Computed values

Crystal & Symmetry & Theory & Bulk modulus K [GPa] \\
\hline
ScAl$_2$CON & R$\bar{3}$m & r2SCAN & 192 \\